DFT results

Q: What does GGA-PBEsol give for Pd2Ga2Ge (P-3m1) (remark: without LO-TO splitting)?
A: The top zone-centre optical mode is 220 cm^-1.